First-principles data

CaY2Au2CuIn3 [Amm2], (110) surface, 3.6 Å film | r2SCAN+SOC | E_vac − EF: 3.2 eV
hexagonal RuZn2Si [P6_3/mmc, #194], (10-10) facet, 6.9 Å thick film | HSE06 (remark: doubtful) | E_vac − EF: 4.1 eV